Relaxed structures from a DFT study of interstitial H near the interface of nitrided SiO2 on Si0.75Ge0.25(110) strained to Si

They can include metastable forms and reference structures, such as a clean host or a free molecule. Learned potentials proposed many of the starting structures, and made any amorphous part.

A periodic cell (Ge48H9N16O136Si262, net moment 1 μB), relaxed in HSE06:
471
Lattice="10.8886 11.5491 0 -10.8886 11.5491 0 -0.7137 -0.4219 31.6983" pbc="T T T"
Si 1.35 7.774 0.528
Si 1.36 19.325 0.525
Si 2.522 5.642 0.694
Si 2.525 17.19 0.689
Si -2.932 5.513 0.935
Si -4.196 7.494 0.917
Si 6.698 7.493 0.915
Si -8.072 9.546 0.895
Si 2.811 9.541 0.9
Si -4.341 11.336 0.94
Si 6.552 11.335 0.944
Si -3.133 13.318 0.875
Si 7.755 13.32 0.884
Si -2.926 17.061 0.93
Si -2.925 9.452 1.039
Si 7.972 9.45 1.035
Si 1.244 11.349 1.006
Si -9.643 11.351 1.008
Si 1.068 3.858 1.113
Si -8.547 13.438 1.082
Si 2.34 13.437 1.079
Si 1.068 15.409 1.104
Si -4.373 15.246 1.157
Si 6.511 15.246 1.158
Ge -0.094 7.607 2.614
Ge -0.089 19.157 2.619
Si -1.577 1.782 2.725
Si 3.783 5.723 2.748
Si -1.577 13.331 2.72
Si 3.779 17.273 2.748
Si -1.573 5.697 2.834
Si -1.57 17.246 2.832
Ge -5.582 7.538 2.872
Ge 5.311 7.538 2.871
Si -6.928 9.501 2.905
Si -1.538 9.514 2.906
Si 3.96 9.499 2.907
Si -5.666 11.432 2.882
Si -0.174 11.422 2.896
Si 5.225 11.429 2.886
Si 10.715 11.423 2.897
Si -7.104 13.295 2.938
Si 3.785 13.292 2.935
Si -1.536 21.062 2.908
Si -0.299 3.758 2.96
Ge -5.788 15.294 3.011
Si -0.297 15.306 2.953
Ge 5.096 15.294 3.011
Si 2.498 5.677 4.724
Si 1.132 7.568 4.715
Si -2.941 13.359 4.682
Si 7.947 13.359 4.686
Si 2.496 17.226 4.724
Si 1.133 19.118 4.728
Si 1.143 3.762 4.807
Si -2.906 5.684 4.787
Ge -8.374 9.498 4.807
Ge -2.921 9.508 4.848
Ge 2.516 9.497 4.809
Si -4.302 11.464 4.79
Si 6.588 11.462 4.795
Si -4.261 15.304 4.839
Si 1.143 15.308 4.802
Si 6.625 15.303 4.84
Si -2.902 17.234 4.786
Si -4.285 7.555 4.862
Si 6.606 7.555 4.862
Ge 7.971 9.507 4.852
Si -9.799 11.411 4.86
Si 1.09 11.409 4.858
Ge -8.424 13.337 4.889
Ge 2.466 13.334 4.888
Ge -1.607 1.789 6.69
Si -1.568 5.699 6.712
Si 3.889 5.659 6.659
Si -0.21 7.601 6.669
Ge -1.607 13.337 6.686
Si -1.565 17.248 6.714
Si 3.886 17.208 6.658
Si -0.206 19.15 6.693
Ge -0.191 3.764 6.77
Si -5.658 7.584 6.759
Si 5.234 7.584 6.762
Si -6.989 9.512 6.766
Si -1.574 9.496 6.809
Si 3.903 9.511 6.768
Si -5.61 11.414 6.757
Si -0.231 11.395 6.77
Si 5.282 11.412 6.762
Si 10.658 11.397 6.773
Ge -6.978 13.368 6.834
Ge 3.912 13.365 6.834
Si -5.602 15.317 6.758
Ge -0.19 15.311 6.767
Si 5.284 15.316 6.759
Si -1.572 21.045 6.815
Ge 2.523 5.67 8.636
Si 1.141 7.616 8.602
Ge 2.523 17.217 8.638
Si 1.141 19.164 8.639
Si 1.157 3.719 8.732
Ge -2.938 5.678 8.668
Si -4.326 7.616 8.703
Si 6.566 7.615 8.708
Si -8.347 9.49 8.686
Si -2.932 9.508 8.725
Si 2.543 9.49 8.685
Si 7.961 9.506 8.734
Ge -9.735 11.433 8.716
Si -4.279 11.426 8.695
Ge 1.154 11.432 8.713
Si 6.614 11.425 8.703
Si -2.946 13.351 8.677
Si 7.943 13.352 8.682
Si -4.289 15.27 8.685
Si 1.158 15.266 8.73
Si 6.597 15.27 8.686
Ge -2.933 17.227 8.671
Si -8.369 13.381 8.771
Si 2.522 13.378 8.771
Si -1.582 1.801 10.613
Si -0.192 3.696 10.643
Ge -1.523 5.676 10.648
Si 3.883 5.7 10.598
Si -5.653 7.599 10.64
Si -0.173 7.643 10.555
Si 5.234 7.6 10.643
Si -7.046 9.475 10.643
Si -1.572 9.517 10.644
Si 3.844 9.477 10.646
Si -1.582 13.348 10.607
Si -0.188 15.239 10.643
Ge -5.658 15.291 10.636
Ge 5.23 15.29 10.639
Si 3.884 17.25 10.597
Si -0.168 19.189 10.613
Si -0.224 -0.115 10.671
Ge -5.669 11.424 10.663
Si -0.226 11.432 10.665
Ge 5.225 11.423 10.672
Si -7.056 13.364 10.701
Si 3.835 13.36 10.703
Ge -1.519 17.222 10.654
Si -1.568 21.065 10.657
Ge 2.48 5.686 12.524
Si 1.114 7.644 12.504
Si -2.946 13.351 12.525
Si 7.947 13.352 12.534
Ge 2.484 17.229 12.525
Si 1.137 3.704 12.573
Ge -2.948 5.671 12.636
Si -4.335 7.608 12.582
Si 6.548 7.608 12.589
Si -8.364 9.52 12.587
Ge -2.923 9.522 12.632
Si 2.525 9.519 12.588
Ge 7.965 9.517 12.64
Si -9.721 11.429 12.571
Si 1.166 11.424 12.566
Si -4.308 11.464 12.64
Si -8.379 13.348 12.643
Si 2.518 13.333 12.648
Si 1.145 15.243 12.571
Si 6.598 15.248 12.584
Si -4.291 15.25 12.581
Ge -2.95 17.223 12.634
Si 1.12 19.189 12.581
Si 6.588 11.463 12.653
Si -0.225 7.605 14.431
Ge -1.604 1.809 14.505
Si -0.236 3.757 14.469
Ge 3.926 5.665 14.494
Si -5.627 7.652 14.526
Si 5.256 7.657 14.537
Si -6.99 9.565 14.508
Si 3.9 9.572 14.523
Ge -11.063 11.404 14.543
Ge -0.18 11.4 14.534
Ge -1.606 13.355 14.492
Si -5.659 15.227 14.473
Si 5.223 15.213 14.471
Si -0.236 15.299 14.458
Ge 3.932 17.21 14.484
Si -0.218 19.151 14.53
Si -1.551 5.678 14.574
Si -1.581 9.494 14.623
Si 5.296 11.44 14.637
Si -5.624 11.457 14.607
Si -7.038 13.332 14.595
Si 3.86 13.312 14.605
Si -1.548 17.225 14.566
Si -1.575 21.045 14.625
Ge 1.31 7.644 16.232
Si 1.114 15.279 16.338
Si 1.118 3.732 16.354
Si 2.501 5.606 16.387
Si -4.224 7.664 16.415
Si 6.664 7.672 16.425
Si -8.301 9.607 16.444
Si -4.353 15.25 16.388
Si 6.514 15.231 16.389
Si 2.502 17.149 16.365
Ge 1.283 19.175 16.395
Ge -2.997 5.63 16.503
Si 2.586 9.618 16.465
Si 1.102 11.431 16.545
Ge -2.971 13.338 16.511
Ge 7.926 13.341 16.532
Si -8.458 13.371 16.5
Si 2.428 13.369 16.5
Ge -2.978 17.202 16.499
Si 8.075 9.523 16.635
Si -2.868 9.554 16.604
Si -9.777 11.428 16.551
Si -4.351 11.375 16.623
Si 6.583 11.35 16.671
Si -0.324 7.662 17.845
Si 3.937 5.646 18.198
Si -5.675 7.565 18.201
Si 5.221 7.574 18.225
Si 3.924 17.186 18.177
Si -0.143 3.798 18.298
Si -1.446 5.719 18.291
Si -5.672 15.263 18.293
Si -0.154 15.336 18.277
Si 5.205 15.255 18.302
Si -1.436 17.267 18.303
Si -1.535 1.894 18.44
Si -7.085 9.388 18.443
Si -7.14 13.336 18.438
Si 3.741 13.326 18.441
Si -1.551 13.442 18.42
Si 0.002 19.075 18.366
Si -0.238 -0.051 18.526
Si 3.784 9.372 18.482
Si -5.819 11.45 18.534
Si -0.249 11.513 18.511
Si -1.503 9.484 18.554
Si 5.064 11.436 18.552
Si -1.398 20.951 18.595
O 0.948 15.524 19.504
O 6.326 15.533 19.515
O -4.55 15.553 19.501
O 0.932 4.041 19.552
H 1.282 6.273 19.597
O -8.136 8.913 19.637
H -2.399 13.497 19.642
O 3.199 17.397 19.639
H -2.381 1.952 19.663
O 3.233 5.83 19.686
O -4.952 7.461 19.673
O 5.943 7.471 19.696
O 2.776 8.876 19.707
O -10.153 11.788 19.819
O 0.711 11.77 19.82
O -1.767 5.945 19.905
O -2.278 9.055 19.94
O -1.799 17.481 19.919
N 0.666 18.653 19.968
O -2.241 20.605 19.974
O 5.619 11.945 20.072
O -5.253 11.959 20.052
N -7.715 12.972 20.101
N 3.154 12.95 20.099
N 0.801 6.932 20.196
Si 1.872 19.626 20.735
Si 1.936 8.056 20.848
Si -9.206 12.596 20.839
Si 1.656 12.59 20.836
Si -0.582 17.895 20.946
Si -0.599 6.303 21.001
Si -6.253 12.839 21.03
Si 4.609 12.826 21.038
Si 1.058 15.464 21.125
Si -4.861 15.578 21.099
Si 5.995 15.571 21.109
Si 1.041 3.92 21.18
Si -4.967 7.127 21.246
Si 3.452 17.233 21.23
Si 3.492 5.681 21.292
Si 5.958 7.13 21.269
O -5.921 14.397 21.315
O 4.945 14.381 21.323
O 0.92 2.34 21.483
N -5.693 5.539 21.518
Si -2.347 8.467 21.454
O 0.902 13.89 21.474
N -5.654 17.086 21.542
Si -2.318 20.011 21.487
O 2.519 15.974 21.644
O 1.133 20.793 21.594
O 2.497 4.461 21.698
O -3.45 7.313 21.696
O 1.144 9.199 21.672
O -3.41 18.841 21.701
N -0.203 16.439 21.807
O -3.567 3.544 21.924
N -0.273 4.83 21.854
O -1.039 7.599 21.869
O -3.527 15.092 21.888
N 2.841 18.717 21.892
O -1.019 19.132 21.91
N 2.953 7.178 21.973
O -5.726 8.282 22.098
O 5.255 8.308 22.14
O -8.853 11.663 22.095
O 1.996 11.656 22.095
O -2.595 9.763 22.361
O 8.297 9.753 22.394
O -6.174 12.204 22.507
O 4.67 12.19 22.516
O 8.233 12.449 22.547
O -2.616 12.456 22.521
Si -9.155 10.224 22.72
Si 1.769 10.222 22.754
Si -7.067 8.123 22.985
Si 3.917 8.166 23.031
Si -3.051 13.972 22.984
Si 7.784 13.961 23.016
O 3.174 9.584 23.238
O -7.789 9.541 23.254
Si -2.81 11.026 23.319
Si 8.048 11.016 23.343
Si -0.908 4.473 23.42
Si -0.855 16.056 23.37
O -1.753 3.083 23.624
O -1.686 14.652 23.553
O -1.914 5.648 23.889
O -10.202 10.435 23.896
O 6.54 11.031 23.945
O -4.307 11.055 23.945
Si -5.339 12.309 23.891
Si 5.505 12.282 23.899
O 6.459 13.636 23.949
O -4.375 13.657 23.928
O -1.881 17.201 23.867
O 0.773 10.412 23.973
O 0.456 4.445 24.306
O 0.497 16.017 24.272
O -6.653 7.569 24.453
O 4.306 7.651 24.513
O -1.766 10.85 24.526
O 9.072 10.85 24.572
O -4.138 6.85 24.749
O -4.107 18.371 24.771
Si -0.296 10.614 25.131
O -6.436 12.222 25.089
O 4.414 12.184 25.099
Si -0.321 22.162 25.113
Si -2.734 6.162 25.192
Si -2.693 17.689 25.184
Si -5.56 6.991 25.503
Si 5.373 6.999 25.542
O 0.784 6.808 25.619
O 0.818 18.348 25.625
Si 0.919 5.175 25.663
Si 0.942 16.715 25.651
O -6.076 5.538 25.924
O 4.797 5.56 25.927
O -1.841 7.301 25.901
O -1.809 18.831 25.9
O 0.057 0.391 25.963
O 0.059 11.947 25.979
O -0.178 20.838 26.038
O 2.389 4.634 26.069
H -3.019 5.044 26.099
O -0.203 9.296 26.07
O 2.404 16.162 26.067
H -2.962 16.556 26.078
Si -0.365 7.716 26.373
Si -0.336 19.261 26.365
O -5.879 10.142 26.534
Si -6.724 11.494 26.509
Si 4.145 11.463 26.525
O 4.988 10.109 26.556
O -0.236 4.754 26.717
O -0.223 16.277 26.689
Si 3.822 4.708 26.854
O -5.347 7.754 26.928
O 2.623 11.039 26.933
O -8.246 11.063 26.917
Si 3.836 16.239 26.852
O 5.603 7.736 26.974
O -6.227 14.884 27.072
O 4.672 14.864 27.071
Si -0.414 0.792 27.455
Si -0.419 12.337 27.47
O -1.904 11.694 27.614
O 8.991 11.7 27.617
O -0.433 2.371 27.711
Si -5.254 9.186 27.66
Si 5.647 9.18 27.687
O -6.162 12.405 27.704
O 4.714 12.383 27.71
O -0.426 13.915 27.73
O -3.728 9.666 27.891
O 7.164 9.688 27.899
O -0.263 7.457 27.966
O -0.237 19.012 27.96
Si -0.179 3.917 28.078
Si -0.175 15.468 28.068
O 3.56 5.345 28.323
Si -6.037 13.873 28.324
Si 4.849 13.853 28.325
O 3.575 16.881 28.319
Si -8.96 10.736 28.351
Si 1.914 10.719 28.369
O -10.244 11.692 28.5
O 0.632 11.678 28.518
O -9.367 9.195 28.616
O 1.507 9.178 28.63
Si -2.672 10.659 28.587
Si 8.23 10.667 28.596
O 1.273 4.149 28.72
O 1.272 15.721 28.715
O -1.27 4.531 29.097
O -6.07 9.222 29.087
O 4.83 9.213 29.111
O -1.275 16.079 29.081
Si 0.697 7.878 29.188
O -4.685 13.84 29.209
O 6.199 13.816 29.211
Si 0.722 19.439 29.182
O -1.534 9.734 29.256
O -7.245 14.269 29.301
O 3.641 14.261 29.297
O -1.521 21.282 29.253
Si 2.315 5.212 29.359
Si 2.326 16.77 29.353
O 1.745 6.702 29.491
O -7.901 11.059 29.548
O 1.778 18.27 29.484
O 2.98 11.042 29.559
O 7.473 11.547 29.715
O -3.438 11.55 29.693
O -2.294 2.402 30.015
O -2.288 13.945 30.012
Si -3.626 13.079 30.199
Si 7.264 13.075 30.209
Si -6.876 10.013 30.269
Si 4.012 10.006 30.283
Si -1.755 3.846 30.474
Si -1.752 15.394 30.462
N -0.098 8.031 30.722
H -8.195 12.533 30.731
H 2.693 12.53 30.731
N -0.08 19.585 30.715
Si -1.207 9.345 30.783
Si -1.195 20.893 30.78
N 2.649 4.648 30.943
Si 3.429 14.649 30.851
Si -7.459 14.652 30.855
N 2.653 16.198 30.937
O -2.804 4.815 31.226
O -5.895 10.881 31.207
O 4.988 10.885 31.217
O -2.801 16.361 31.22
O -7.761 9.085 31.267
O 3.13 9.074 31.28
O -0.512 3.516 31.422
H -5.802 7.117 31.423
H 5.091 7.115 31.422
N -8.278 13.285 31.406
N 2.607 13.285 31.403
O -0.505 15.071 31.408
O -2.597 8.939 31.469
O -0.561 10.66 31.485
O -6.015 14.886 31.514
O 4.873 14.88 31.511
O -2.582 20.482 31.471
O -0.555 22.211 31.483

A periodic cell (Ge48H9N16O136Si262, charge -1), relaxed in HSE06:
471
Lattice="10.8886 11.5491 0 -10.8886 11.5491 0 -0.7137 -0.4219 31.6983" pbc="T T T"
Si 1.353 7.775 0.528
Si 1.354 19.326 0.541
Si 2.516 5.641 0.691
Si 2.524 17.195 0.693
Si -2.925 5.504 0.932
Si -4.189 7.487 0.915
Si 6.697 7.488 0.918
Si -8.073 9.543 0.904
Si 2.818 9.541 0.892
Si -4.341 11.331 0.94
Si 6.547 11.329 0.941
Si -3.135 13.313 0.876
Si 7.75 13.313 0.871
Si -2.924 17.058 0.936
Si -2.921 9.448 1.039
Si 7.967 9.448 1.044
Si 1.249 11.35 1.003
Si -9.642 11.351 1.01
Si 1.067 3.852 1.11
Si -8.541 13.435 1.082
Si 2.345 13.438 1.076
Si 1.072 15.409 1.106
Si -4.372 15.243 1.163
Si 6.512 15.241 1.156
Ge -0.089 7.606 2.622
Ge -0.089 19.156 2.628
Si -1.58 1.779 2.717
Si 3.779 5.72 2.746
Si -1.575 13.328 2.718
Si 3.784 17.272 2.748
Si -1.569 5.694 2.832
Si -1.567 17.244 2.835
Ge -5.575 7.535 2.87
Ge 5.309 7.534 2.871
Si -6.924 9.498 2.908
Si -1.534 9.513 2.907
Si 3.961 9.497 2.903
Si -5.66 11.427 2.885
Si -0.168 11.421 2.894
Si 5.224 11.427 2.884
Si 10.715 11.421 2.898
Si -7.097 13.291 2.932
Si 3.786 13.292 2.934
Si -1.536 21.061 2.912
Si -0.298 3.753 2.957
Ge -5.787 15.293 3.015
Si -0.294 15.303 2.953
Ge 5.1 15.292 3.011
Si 2.499 5.673 4.724
Si 1.136 7.565 4.73
Si -2.935 13.357 4.681
Si 7.949 13.356 4.682
Si 2.501 17.224 4.724
Si 1.137 19.116 4.732
Si 1.144 3.757 4.803
Si -2.901 5.683 4.786
Ge -8.37 9.497 4.809
Ge 2.519 9.495 4.808
Si -4.294 11.46 4.79
Si 6.588 11.46 4.793
Si -4.256 15.303 4.84
Si 1.147 15.307 4.802
Si 6.629 15.302 4.839
Si -2.899 17.232 4.787
Si -4.279 7.554 4.86
Si 6.607 7.552 4.861
Ge -2.912 9.505 4.851
Ge 7.971 9.505 4.854
Si -9.797 11.409 4.858
Si 1.093 11.408 4.858
Ge -8.421 13.333 4.878
Ge 2.47 13.333 4.888
Ge -1.605 1.786 6.687
Si -1.563 5.697 6.713
Si 3.891 5.656 6.657
Si -0.202 7.598 6.694
Ge -1.602 13.336 6.686
Si -1.561 17.247 6.714
Si 3.892 17.208 6.658
Si -0.203 19.149 6.694
Ge -0.188 3.761 6.767
Si -5.651 7.583 6.758
Si 5.236 7.581 6.759
Si -6.982 9.511 6.765
Si -1.566 9.494 6.814
Si 3.905 9.509 6.766
Si -5.601 11.411 6.756
Si -0.225 11.395 6.771
Si 5.285 11.411 6.762
Si 10.66 11.394 6.771
Ge -6.97 13.364 6.814
Ge 3.917 13.365 6.834
Si -5.597 15.316 6.758
Ge -0.185 15.31 6.766
Si 5.29 15.316 6.76
Si -1.571 21.044 6.814
Ge 2.529 5.665 8.636
Si 1.148 7.611 8.639
Ge 2.529 17.218 8.637
Si 1.147 19.165 8.638
Si 1.161 3.715 8.728
Ge -2.929 5.678 8.671
Si -4.319 7.615 8.703
Si 6.569 7.613 8.704
Si -8.341 9.491 8.683
Si -2.921 9.504 8.731
Si 2.547 9.488 8.687
Si 7.963 9.504 8.732
Ge -9.732 11.432 8.713
Si -4.269 11.422 8.696
Ge 1.16 11.431 8.714
Si 6.616 11.424 8.703
Si -8.362 13.378 8.74
Si -2.941 13.351 8.677
Si 7.946 13.351 8.68
Si -4.284 15.271 8.685
Si 1.164 15.266 8.728
Si 6.602 15.27 8.688
Ge -2.927 17.227 8.669
Si 2.528 13.378 8.771
Si -1.578 1.8 10.608
Si -0.182 3.69 10.644
Si 3.886 5.7 10.597
Si -5.65 7.6 10.636
Si -0.158 7.636 10.613
Si 5.239 7.598 10.638
Si -7.041 9.477 10.639
Si -1.556 9.511 10.65
Si 3.848 9.474 10.645
Si -1.575 13.348 10.605
Si -0.181 15.238 10.64
Ge -5.652 15.292 10.636
Ge 5.235 15.29 10.641
Ge -1.51 17.224 10.65
Si 3.887 17.25 10.596
Si -0.161 19.191 10.611
Si -0.221 -0.116 10.669
Ge -1.514 5.671 10.653
Ge -5.659 11.423 10.66
Si -0.217 11.433 10.667
Ge 5.228 11.422 10.674
Si -7.048 13.362 10.658
Si 3.84 13.361 10.704
Si -1.565 21.065 10.652
Ge 2.489 5.68 12.528
Si -2.938 13.35 12.522
Si 7.954 13.35 12.533
Ge 2.488 17.23 12.524
Si 1.148 3.695 12.573
Ge -2.942 5.671 12.634
Si -4.331 7.606 12.576
Si 1.122 7.64 12.589
Si 6.557 7.608 12.579
Si -8.361 9.525 12.581
Ge -2.911 9.513 12.628
Si 2.53 9.519 12.589
Ge 7.971 9.519 12.637
Si -9.72 11.432 12.569
Si 1.173 11.426 12.571
Si -4.288 11.454 12.634
Si -8.361 13.338 12.586
Si 1.147 15.245 12.571
Si 6.605 15.246 12.585
Si -4.28 15.254 12.58
Ge -2.94 17.224 12.626
Si 1.126 19.193 12.58
Si 6.592 11.463 12.653
Si 2.525 13.338 12.651
Ge -1.588 1.811 14.496
Si -0.215 3.755 14.481
Ge 3.936 5.653 14.488
Si -0.225 7.61 14.536
Si 5.262 7.648 14.522
Si -5.635 7.662 14.511
Si -6.988 9.573 14.5
Si 3.904 9.562 14.512
Ge -0.176 11.403 14.537
Si -7 13.299 14.496
Ge -1.609 13.353 14.497
Si -5.645 15.214 14.467
Si 5.238 15.221 14.478
Si -0.24 15.3 14.454
Ge 3.937 17.212 14.482
Si -0.214 19.156 14.527
Si -1.542 5.673 14.568
Si -1.587 9.503 14.629
Ge -11.042 11.409 14.56
Si -5.581 11.434 14.604
Si 5.294 11.437 14.636
Si 3.87 13.318 14.607
Si -1.544 17.23 14.563
Si -1.564 21.056 14.617
Si 1.162 3.677 16.342
Si 1.113 15.282 16.332
Si 2.494 5.588 16.362
Ge 1.278 7.619 16.4
Si -4.241 7.693 16.4
Si 6.668 7.679 16.408
Si -8.289 9.617 16.443
Si 2.583 9.6 16.444
Si -8.324 13.363 16.408
Si -4.361 15.243 16.403
Si 6.544 15.251 16.392
Si 2.497 17.156 16.356
Ge 1.291 19.19 16.388
Ge -2.999 5.677 16.483
Si 1.109 11.423 16.546
Si -9.722 11.471 16.549
Ge -2.983 13.331 16.511
Ge 7.942 13.344 16.522
Si 2.424 13.37 16.493
Ge -2.988 17.198 16.484
Si 8.08 9.531 16.62
Si -2.856 9.563 16.625
Si -4.382 11.381 16.685
Si 6.589 11.362 16.66
Si 3.93 5.636 18.159
Si -5.69 7.597 18.191
Si 5.206 7.569 18.189
Si 3.923 17.209 18.162
Si -0.169 3.807 18.252
Si -1.46 5.73 18.278
Si -5.707 15.235 18.286
Si -0.165 15.337 18.268
Si 5.206 15.279 18.284
Si -1.444 17.272 18.285
Si -1.52 1.884 18.427
Si -0.021 7.538 18.364
Si 3.799 9.395 18.445
Si 3.745 13.345 18.426
Si -1.552 13.434 18.41
Si -0.004 19.079 18.351
Si -7.079 9.433 18.455
Si -11.088 11.508 18.538
Si -0.254 11.497 18.514
Si 5.07 11.455 18.538
Si -1.43 9.411 18.578
Si -5.937 11.563 18.576
Si -7.367 13.499 18.573
Si -1.39 20.966 18.577
H 2.41 2.945 18.803
O -4.593 15.517 19.515
O 0.937 15.541 19.495
O 6.32 15.56 19.501
H -2.384 1.942 19.638
O 0.766 4.177 19.559
O 3.196 5.87 19.618
O -4.94 7.458 19.649
O -8.156 8.921 19.62
O 2.736 8.938 19.636
H -2.393 13.496 19.636
O 3.194 17.407 19.625
O 5.948 7.449 19.651
O 0.712 11.796 19.813
O -1.811 5.928 19.903
O -10.191 11.778 19.886
O -1.814 17.492 19.9
O -2.255 20.617 19.945
N 0.635 7.143 19.975
O -2.272 9.075 19.961
N 0.652 18.666 19.961
O -5.236 11.982 20.066
O 5.619 11.968 20.061
N 3.154 12.976 20.084
N -7.721 12.774 20.266
Si 1.852 8.1 20.733
Si 1.857 19.647 20.722
Si 1.658 12.617 20.824
Si -0.613 6.364 20.945
Si -9.255 12.58 20.939
Si -0.602 17.914 20.929
Si 4.609 12.852 21.023
Si 1.005 3.968 21.141
Si -6.25 12.784 21.093
Si 1.047 15.486 21.115
Si -4.922 15.555 21.104
Si 5.987 15.599 21.093
Si 3.436 5.699 21.209
Si -4.975 7.147 21.225
Si 5.922 7.116 21.224
Si 3.442 17.255 21.217
O 4.941 14.407 21.31
O 0.874 2.39 21.442
O -5.952 14.36 21.37
N -5.704 5.562 21.507
Si -2.361 8.488 21.474
O 0.9 13.913 21.468
N -5.71 17.087 21.506
Si -2.353 20.027 21.458
O 2.484 4.459 21.631
O 1.125 9.262 21.613
O 2.506 15.999 21.637
O 1.115 20.807 21.587
O -3.469 7.335 21.701
O -3.457 18.872 21.688
N -0.219 16.459 21.795
O -3.573 3.575 21.904
N -0.237 4.94 21.862
N 2.832 7.187 21.878
O -1.07 7.604 21.9
O -3.575 15.111 21.912
N 2.83 18.738 21.881
O -1.057 19.147 21.89
O -5.739 8.31 22.061
O 5.166 8.282 22.065
O 2.01 11.692 22.088
O -9.098 11.711 22.289
O -2.627 9.781 22.385
O 8.27 9.778 22.359
O 4.674 12.222 22.504
O -2.642 12.472 22.549
O 8.236 12.479 22.528
O -6.138 12.15 22.571
Si 1.758 10.246 22.715
Si -9.216 10.196 22.77
Si -3.095 2.447 22.99
Si 3.829 8.136 22.954
Si -7.072 8.154 22.957
Si -3.079 13.994 22.999
O -7.786 9.576 23.213
O 3.142 9.573 23.211
Si -2.815 11.042 23.349
Si 8.041 11.042 23.312
Si -0.898 4.534 23.399
Si -0.875 16.081 23.355
O -1.705 14.678 23.549
O -1.736 3.13 23.571
O -1.916 5.678 23.908
O 0.775 10.439 23.948
O 6.54 11.064 23.93
Si 5.511 12.319 23.884
O 6.472 13.669 23.934
O -1.895 17.232 23.853
O -10.211 10.182 24.013
O -4.283 11.071 24.041
Si -5.325 12.314 23.95
O -4.378 13.675 23.976
O 0.453 4.46 24.306
O 0.476 16.048 24.263
O -6.649 7.611 24.431
O 4.237 7.586 24.43
O -1.748 10.858 24.536
O 9.068 10.865 24.536
O -4.149 18.376 24.733
O -4.143 6.873 24.754
Si -0.275 10.627 25.122
O -6.435 12.247 25.139
O 4.418 12.222 25.088
Si -0.37 22.096 25.149
Si -2.736 6.195 25.202
Si -2.757 17.654 25.16
Si -5.574 7.016 25.488
Si 5.318 6.995 25.481
O 0.787 6.812 25.628
Si 0.915 5.179 25.663
Si 0.904 16.729 25.653
O 0.745 18.361 25.656
O -6.111 5.567 25.9
O 4.784 5.552 25.916
O -1.841 7.342 25.902
O 0.053 0.336 25.966
O 0.075 11.958 25.979
H -3.066 16.475 25.978
O -1.894 18.738 25.985
O 2.38 4.626 26.074
H -3.018 5.088 26.124
O -0.165 9.31 26.063
O 2.375 16.194 26.07
O -0.358 20.814 26.142
Si -0.358 7.734 26.369
Si -0.431 19.224 26.423
O 5.022 10.159 26.538
Si -6.733 11.499 26.54
Si 4.15 11.493 26.508
O -5.89 10.147 26.551
O -0.237 4.759 26.721
O -0.251 16.251 26.684
Si 3.816 4.7 26.849
Si 3.814 16.27 26.842
O -5.362 7.758 26.927
O 5.536 7.76 26.906
O 2.637 11.036 26.924
O -8.256 11.061 26.939
O -6.229 14.877 27.073
O 4.659 14.899 27.066
Si -0.423 0.774 27.446
Si -0.413 12.33 27.471
O -1.899 11.687 27.609
O 8.977 11.691 27.612
O -0.435 2.358 27.679
Si -5.261 9.185 27.667
Si 5.637 9.184 27.652
O -6.173 12.396 27.748
O 4.696 12.418 27.7
O -0.421 13.903 27.756
O 7.166 9.648 27.892
O -3.733 9.661 27.898
O -0.269 7.476 27.965
O -0.28 18.967 28.013
Si -0.179 3.9 28.067
Si -0.183 15.462 28.072
O 3.555 5.337 28.32
Si -6.035 13.877 28.332
Si 4.841 13.884 28.314
O 3.56 16.906 28.314
Si -8.981 10.727 28.364
Si 1.925 10.713 28.358
O -10.261 11.69 28.51
O 0.637 11.661 28.513
O -9.404 9.186 28.612
O 1.527 9.17 28.629
Si -2.674 10.658 28.584
Si 8.215 10.652 28.584
O 1.27 4.127 28.721
O 1.262 15.737 28.714
O -1.271 4.506 29.092
O -6.076 9.216 29.096
O 4.82 9.214 29.08
O -1.285 16.073 29.084
Si 0.701 7.878 29.184
O 6.193 13.837 29.201
O -4.679 13.853 29.213
Si 0.7 19.432 29.201
O -1.535 9.736 29.257
O -7.242 14.28 29.307
O 3.637 14.287 29.294
O -1.532 21.287 29.263
Si 2.308 5.199 29.352
Si 2.319 16.78 29.356
O 1.732 6.687 29.481
O 1.772 18.278 29.507
O -7.925 11.039 29.566
O 2.986 11.046 29.552
O 7.436 11.541 29.683
O -3.441 11.553 29.686
O -2.295 2.379 30.007
O -2.283 13.938 30.027
Si -3.627 13.078 30.201
Si 7.25 13.069 30.19
Si -6.884 10.004 30.278
Si 4.014 10 30.267
Si -1.754 3.822 30.469
Si -1.751 15.391 30.468
N -0.092 8.035 30.72
H -8.195 12.534 30.727
H 2.696 12.537 30.723
N -0.09 19.59 30.737
Si -1.203 9.347 30.782
Si -1.204 20.9 30.79
N 2.644 4.648 30.942
Si -7.46 14.655 30.861
Si 3.427 14.66 30.85
N 2.649 16.205 30.939
O -2.799 4.794 31.224
O -5.902 10.878 31.21
O 4.994 10.868 31.208
O -2.8 16.356 31.226
O -7.76 9.071 31.279
O 3.131 9.069 31.267
O -0.511 3.49 31.417
H -5.793 7.113 31.42
H 5.096 7.113 31.421
N -8.28 13.286 31.402
N 2.609 13.29 31.397
O -0.498 15.075 31.409
O -2.59 8.937 31.472
O -0.558 10.663 31.483
O -6.018 14.89 31.523
O 4.872 14.889 31.511
O -2.592 20.49 31.476
O -0.56 22.218 31.489
